Calculated properties

## 4H-SiC in P63mc, oxygen interstitial defect neighboring a titanium-for-silicon substitution, 4H structure, net charge +1, Cs-symmetric geometry
HSE06 at r²SCAN's lattice results
O–C bond length at the defect: 1.361 Å

## platinum at the Σ5 (210)[001] symmetric tilt grain boundary in fcc copper, Cu substitutional site, 1.7 Å off the boundary plane, 1 solute/0.86 nm²
r²SCAN results
remark: this method missed its lab check
E_seg relative to a substitutional site in bulk Cu (negative if bound): -0.11 eV

## hydroxylated monoclinic HfO2(001), with 7.6 bridging OH per nm², N atom (in C4H13HfN2O; bonded to 2 C and Hf; one of 2 alike) of the adsorbed product of the step O-Hf(NMe2)3* + H2O → O-Hf(NMe2)2(OH)* + HNMe2 (earlier: Hf(NMe2)4 binds at O-H and loses NMe2 as HNMe2), coverage 0.95 per nm²
PBEsol ΔSCF on r²SCAN+rVV10 geometries results
remark: not checked against measurements; the product may have lower forms
N 1s BE shift from N attached to 2 C and one Hf in TDMAHf vapor: -0.52 eV

## Zn2SnO4 (P4122) with Ce at 6.25% of the Sn positions and a dopant density of 7.7×10^20 cm^-3, periodic neutral impurities, r2SCAN lattice of the undoped host, spin-orbit coupling neglected
TASK on r²SCAN geometries results
remark: not checked against measurements
calculated EC − EV of the undoped host: 2.894 eV

## interstitial O near the interfaces of the Si(001)/SiO2/ZrO2 stack, 0.2 Å into the amorphous SiO2 from interface 3, the second interface of SiO2 with ZrO2, bonded to 1 O + 2 Zr at charge 0, bonded to 2 Zr at charge -2
HSE results
remark: one site in one model; shallow levels aren't counted; the defect moves or rebonds away from this site; its depth differs with its charge
stable charge state throughout the Si band gap: -2 e

## HfZrO4 in Pc, hafnium-site vacancy neighboring a tungsten-for-hafnium substitution, polar orthorhombic phase, Hf and Zr in alternate (001) planes, charge -1, spin 1/2, about C1 symmetry, nucleus: Zr with 7 O at 2.03 to 2.30 Å, 4.17 Å from the atom with the most spin
r²SCAN on HSE06 geometries results
remark: this charge is never the stable one
⁹¹Zr quadrupole coupling constant CQ: 22.3 MHz
spin density integrated over the atom's Voronoi cell: 0.007 electrons

## zb-ZnS(110) with one H2S per outermost Zn, 1/3 dissociated into SH + H, surface S atom (bonded to Zn, and to Si of the adsorbate; accepting 2 H bonds from S; 0.2 Å below the adsorbate-free surface's top heavy atom) beside the adsorbed product of the step S-H* + Si2Cl6 → S-Si(SiCl3)Cl2* + HCl (SiCl3 = trichlorosilyl), surface coverage 0.82 nm⁻²
HSE06 ΔSCF on r²SCAN+rVV10 geometries results
remark: its lab check passed, but had no case like this; the surface is metastable, as it has a lower form; the product may have lower forms
BE(S 2p3/2) relative to E_vac of the surface prior to adsorption (single-line experimental calibration): 166.54 eV
ΔBE(S 2p3/2) vs. the substrate peak: 0.18 eV

## initially clean m-ZrO2(001) after O → 2 F exchange at 0.9 O/nm² (rearranged structure), 1.07 nm² supercell
r²SCAN+rVV10 results
remark: a rebuilt layer, which a real surface needn't reach
Ev of the slab's upper half relative to E_vac: -7.86 eV
conduction band minimum of the slab's upper half relative to vacuum: -3.35 eV

## the reaction C2H6* → 2 CH3* on Al/Cu-terminated θ-CuAl2(101)
harmonic transition-state theory on rev-vdW-DF2 results
remark: this method missed its lab check on barriers
log10 k_fwd (s⁻¹) at 200 °C: -11.8
log10 k_fwd (s⁻¹) at 300 °C: -7.5
log10 k_fwd (s⁻¹) at 400 °C: -4.4
log10 kb (s⁻¹ per site, unit coverages) at 300 °C: -7.7
base-10 logarithm of the reactive sticking coefficient at 300 °C: -19.6

## polar orthorhombic (Pca21) Hf0.5Zr0.5O2 with Ba on 3.12% of the cation sites and W on 3.12% of the cation sites, zero pressure, one Hf15Zr15BaWO64 SQS
r²SCAN results
remark: not checked against measurements
a lattice parameter: 5.298 Å
lattice constant b: 5.077 Å
c lattice parameter: 5.107 Å

## polar orthorhombic (Pca21) HfO2 with La on 6.25% of the cation sites and Ta on 6.25% of the cation sites, (001) film at +2% biaxial strain, one quasi-random Hf28La2Ta2O64 cell, lowest unconstrained path found for polarization reversal in 32 formula units
GGA-PBEsol results
remark: not checked against measurements; the path passes a structure below both polar states
polarization switching barrier: 8.3 meV per formula unit

## Si on Nb's site in amorphous NbN, mean over sites
r²SCAN results
remark: a learned potential made the glass
electrons lost by Si according to Bader charge analysis: 1.78 e
V_Bader(Si): 8.6 Å^3
μ(Si): 0 μ_B
nearest-neighbour distance from Si: 1.80 Å

## clean Ge(001)-(2×1) surface, reaction AsH3(g) → AsH2* + H* (dissociative adsorption; AsH2 goes to the Ge atom and H to the P atom) at the two atoms of one dimer (bare Ge and bare P), 2.56 nm² supercell
RPBE//r²SCAN+rVV10 results
remark: r2SCAN+rVV10 missed its lab check on barriers; the adsorbed state is at another site
surface reaction barrier from the adsorbed reactant, E_act: 0.83 eV

## As dangling bond (backed by two Ga) with added F near the interface of Al2O3 on As-terminated GaAs(001), d = 0.7 Å into GaAs, interface 1: upper As-term. GaAs(001)/Al2O3
r²SCAN results
remark: one site in one model; shallow levels aren't counted; a lower structure may be missing; the passivant doesn't stay bonded at the defect; the defect moves or rebonds away from this site
charge state stable throughout the band gap of GaAs: 0.00 e

## antiferrodistortive SrTiO3, molybdenum-for-titanium substitution, charge -1, spin 3/2, about C4h symmetry, nucleus: Mo with 6 O at 2.02 Å, part of the defect and with the most spin
PBEsol on HSE06 geometries results
remark: some of the distortion may be the host's own
spin density integrated over the atom's Voronoi cell: 1.368 electrons

## O_i near Al2O3/As-terminated In0.5Ga0.5As(001), 0.2 Å into the In0.5Ga0.5As from interface 1, the upper As-terminated (001) face of In0.5Ga0.5As against Al2O3, bonded to 1 Al + 1 As at charge +2, bonded to 1 Al + 1 As at charge 0, Fermi level at the VBM of In0.5Ga0.5As, against O2 molecules
HSE results
remark: one site in one model; includes a wider rearrangement of the stack; not checked against measurements
defect formation energy E_f for q = +1: -2.43 eV
defect formation energy E_f for q = 0: -2.64 eV

## a Si vacancy near the interface of Al2O3 on Si(001), 8.6 Å into the Si from interface 2, the lower (001) face of Si against Al2O3, at a site bonded to 4 Si, Fermi level at the VBM of Si, against Si
r²SCAN results
remark: one site in one model; not converged with the cell's size; not checked against measurements
defect formation energy E_f for q = -3: 6.18 eV

## wurtzite AlN, titanium-for-aluminum substitution neighboring a beryllium-for-aluminum substitution, charge -1, spin 1/2, about Cs symmetry, nucleus: Ti with 5 N at 1.91 to 2.74 Å, part of the defect and with the most spin
r²SCAN on HSE06 geometries results
remark: transition-metal guests' couplings missed their lab check; the orbital term is left out, and may be large; in a test radical the isotropic part was over 25% off the all-electron value
⁴⁷Ti anisotropic hyperfine coupling b (A∥ = a + 2b): 14.5 MHz

## amorphous gallium zinc oxide with an atomic Ga:Zn ratio of 2:1, O atom (neighbours Ga at 1.85 Å (which has 4 O), Ga at 1.92 Å (4 O), Ga at 1.96 Å (5 O); 2.21 Å from the defect) at an O vacancy (charge +2; the missing O was bonded to 3 Ga; nearest metals Ga at 2.0 Å, Ga at 2.2 Å, Ga at 2.4 Å, Zn at 3.1 Å and Ga at 3.1 Å), 1 eV broadening applied, energy calibrant: measured ZnO peak
LAK with a full core hole on r²SCAN geometries results
remark: not checked against measurements; a learned potential made the glass
O K-edge σ_abs at peak 1 of 2: 1.44 Mb
O K-edge XANES peak height (absolute cross section, 2nd of 2 peaks): 0.39 Mb

## Ru(chd) adsorbed on Ru(10-15) precovered with 13.3 O per nm², 1.35 nm² cell, chd: 1,3-cyclohexadiene
rev-vdW-DF2 results
remark: this method missed its lab check on clean surfaces; the layer rearranges into a higher form than its reference, and a lower one may exist; the search may have missed a lower arrangement of the layer
formation energy with Ru(s), CH4(g) and H2(g) as reference states: 5.47 eV

## fluorinated bixbyite In2O3(111) with 3.4 bridging F per nm², recoil ejection of O from the surface, oxygen at a depth of 1.83 Å from the slab's highest atom, attached through 4 O–In bonds, recoiling perpendicularly outward, 0 K, 1.78 nm² cell
r²SCAN results
mean length of its O–In bonds with the surface prior to the kick: 2.24 Å
Bader effective charge of the struck oxygen atom before momentum transfer: -1.26 e
mean Bader charge ⟨q_In⟩ of its bonding partners before the recoil: 1.91 e

## an extra La atom in amorphous Y2O3, charge +3, mean over cells' lowest sites
r²SCAN results
remark: a learned potential made the glass
electrons lost by La according to Bader charge analysis: 2.08 e
total magnetisation: 0.0 μ_B

## iridium interstitial in amorphous GeSe, EF at midgap
r²SCAN+rVV10 on r²SCAN geometries results
remark: not checked against measurements; a learned potential made the glass
lowest-energy charge state: 1 e

## HfSiO4 in I41/amd, yttrium-for-hafnium substitution neighboring a fluorine-for-oxygen substitution, charge -1, spin 1/2, about Cs symmetry, nucleus: O with 1 Si at 1.63 Å and 2 Hf at 2.10 to 2.16 Å, 1.63 Å from the atom with the most spin
DD-PBE0 on HSE06 geometries results
remark: this charge is never the stable one
isotropic hyperfine parameter a for ¹⁷O: -96.8 MHz
uniaxial hyperfine constant b of the oxygen-17 nucleus (A∥ = a + 2b): -10.2 MHz
¹⁷O quadrupolar coupling constant CQ: -2.52 MHz
spin density integrated over the atom's Voronoi cell: 0.073 electrons

## β-Si3N4 in P63/m, Hf on Si's site next to P on Si's site, in its lowest form at each charge
HSE results
remark: its two charges lie on unlike sites or axes; not checked against measurements
charge-state transition level (-/3-) referenced to the VBM: 4.63 eV
∂(ε(-1/-3) − E_VBM)/∂P: 7 meV/GPa
pressure coefficient of the energy separation from the (-1/-3) level up to the CBM: 7 meV/GPa

## aqueous Si-Si bond oxidation reaction Si(SiH3)2F-SiH3 + H2SO5 (cluster model of silicon), microsolvated by 3 additional waters, 1 M etchant with its components preassociated, oxidation via a stepwise route
LC-ωPBE-D3(BJ)/SMD//B3LYP-D4 results
remark: this method missed its lab check
free energy of activation ΔG_act (25 °C, max. rise from reactants or any prior minimum): 117.8 kJ/mol
log10 of the per-bond transition state theory rate in s⁻¹ at 25 °C with 1 M preformed etchant complex: -7.8

## cubic Y2O3, hafnium-for-yttrium substitution neighboring an aluminum-for-yttrium substitution, charge 0, spin 1/2, on the Y site with 6 O at a mean 2.28 Å and the Y site with 6 O at a mean 2.28 Å, about C1 symmetry, nucleus: O with 4 Y at 2.23 to 2.31 Å, 4.09 Å from the atom with the most spin
PBEsol on HSE06 geometries results
isotropic hyperfine parameter a for ¹⁷O: -19.2 MHz
uniaxial hyperfine constant b of the oxygen-17 nucleus (A∥ = a + 2b): -3.55 MHz
spin density integrated over the atom's Voronoi cell: 0.069 electrons

## aqueous-phase B–O bond scission by H2O in the B(OH)2–OSi(OH)3 cluster model of borosilicate glass, model with 2 extra explicit waters, reacting associatively in pure water
DLPNO-CCSD(T)/CBS//B3LYP-D4 plus ωB97M-V/SMD solvation results
remark: this method missed its lab check
relative free energy of the product complex (PC) at 25 °C, with the sum of the isolated reactants set to zero: 12.2 kJ/mol

## corundum (Al2O3), lanthanum-for-aluminum substitution neighboring a carbon-for-aluminum substitution, global-minimum configuration found for each charge state
DD-r²SCAN results
remark: the supercell may bias an open shell's anisotropy; not checked against measurements
∂E^f/∂ε_biax, (001) plane, tensile ε > 0, q = +2, EF = VBM: -284 meV/%
minimum ∂E_form/∂ε over orientations, uniaxial tension along [100] with lateral relaxation, charge state +2, Fermi level at Ev: -140 meV/%
strain coefficient of the formation energy (tension positive) for uniaxial loading along [100] with free lateral relaxation, most positive over orientations, charge +2, Fermi level at EV: -32 meV/%

## beta-Ga2O3 in C2/m, interstitial H next to interstitial O, net spin 1 μB at charge +2 and 0 μB at charge +1
HSE06 + one-dimensional multiphonon theory results
remark: the pair isn't bound at some charges; the host also self-traps holes; from an extrapolated curve; other routes probably dominate; the repulsion is overstated; such values missed their lab check badly, and real capture can be far faster
direct NMP hole capture cross section, 300 K, charge state +1: 6.1e-23 cm²
direct NMP hole capture cross section, 150 K, charge state +1: 1.1e-24 cm²
direct NMP hole capture cross section, 450 K, charge state +1: 4.5e-22 cm²
Cp (300 K, direct multiphonon capture, defect charge q = +1 before capture): 3.7e-16 cm³/s
thermal activation energy of σp near 300 K, hole capture by the defect in charge state +1: 0.14 eV

## gaseous Fe(NO), name: nitrosyliron
G0W0@ωB97X-D3(BJ)//ωB97X-D3(BJ) results
remark: not checked against measurements; a ground state's spin is unsure; spin-contaminated
binding energy of occupied level 13 counted down from the HOMO, degenerate levels counted once: 22.8 eV
binding energy of occupied level 14 counted down from the HOMO, degenerate levels counted once: 34.9 eV
binding energy of occupied level 15 counted down from the HOMO, degenerate levels counted once: 36.1 eV

## amorphous indium zinc oxide with an atomic In:Zn ratio of 1:1, H atom (neighbours In at 1.83 Å (which has 5 O), In at 1.85 Å (5 O); nearest O at 2.37 and 2.57 Å) at interstitial H (charge -1; as H on metal; nearest metals In at 1.8 Å, In at 1.9 Å, Zn at 2.9 Å, Zn at 3.0 Å and Zn at 3.2 Å)
r²SCAN results
remark: such values missed their lab check, which had only other elements; a learned potential made the glass; usually not the lowest form at this charge
NQCC C_Q for ²H: 0.080 MHz
EFG asymmetry parameter η: 0.07